| formula | space group | theory | V/N [Å3/atom] |
|---|---|---|---|
| dysprosium palladium silicide Dy3Pd2Si3 | Cmcm, orthorhombic | DFT (PBE) | 19.6 |